CaZn3S4 (space group Amm2, No. 38) / r2SCAN / average electron effective mass: 0.20 mₑ